First-principles data

Crystal & Case & Method & Remark & Result \\
\hline
wurtzite gallium(III) nitride & (Sn_Ga + V_Ga) complex, charge -2 & r²SCAN & such values missed their lab check & initial-state N 1s BE shift vs. pristine bulk (one atom, 1.3 Å from defect center) -1.60 eV; initial-state N 1s BE shift vs. pristine bulk (one atom, 2.2 Å from defect center) -1.98 eV; N 1s binding-energy shift from the defect-free crystal in the initial-state approximation (average of 2 atoms 2.6 Å from the defect center) -0.29 eV; N 1s binding-energy shift from the defect-free crystal in the initial-state approximation (average of 2 atoms 3.2 Å from the defect center) -2.27 eV; initial-state N 1s BE shift vs. pristine bulk (one atom, 3.5 Å from defect center) -0.38 eV \\
β-silicon nitride & (C_Si + O_N) complex, charge +1, on the N site with 3 Si at 1.73 Å & r²SCAN & such values missed their lab check & initial-state N 1s core-level binding energy shift relative to the pristine crystal, averaged over 2 atoms at 1.9 Å from the defect center (lower value of 2 inequivalent site types at that distance) 2.00 eV; initial-state N 1s core-level binding energy shift relative to the pristine crystal for an atom 1.9 Å from the defect center (higher value of 2 inequivalent site types at that distance) 2.21 eV; Si 2p binding-energy shift from the defect-free crystal in the initial-state approximation (average of 2 atoms 2.5 Å from the defect center) 0.52 eV; initial-state N 1s BE shift vs. pristine bulk (one atom, 2.9 Å from defect center) 0.47 eV; Si 2p binding-energy shift from the defect-free crystal in the initial-state approximation (average of 2 atoms 2.9 Å from the defect center) 0.95 eV; N 1s binding-energy shift from the defect-free crystal in the initial-state approximation (average of 2 atoms 3.1 Å from the defect center) 0.44 eV \\